In2AsSb (Cm), (010) surface, 5.7 Å film by PET-OMat-S (machine-learned potential) => surface energy σ 0.2 J m-2
h-ZrRuP (P-62m), (10-10) surface, 22.2 Å film by PBEsol => surface energy σ 2.6 J m-2
anatase titanium dioxide, (110) surface, 12.0 Å film by MACE-MPA-0 (machine-learned potential) => surface energy σ 1.1 J m-2; vs experimental value: TiO2 (anatase, I41/amd): mean surface energy = 0.74 J/m² (anhydrous surface)
lautite (CuAsS) (Pnma), (010) surface, 7.7 Å film by PET-MAD-S 1.6 (machine-learned potential) => surface energy σ 0.5 J m-2